DFT results

formula; symmetry; functional; remark; formation energy [eV per atom]
CuK4O2RbSe; P4/mmm, tetragonal; GGA-PBEsol; -; -1.1
NSnZr2; R-3m, rhombohedral; mBEEF; -; -1.1
Sn4PbSe5; I4/m; LDA; -; -0.5
CuS3SrY; Cmcm, orthorhombic; SCAN; doubtful: it includes the strain energy of another functional's geometry; -2.0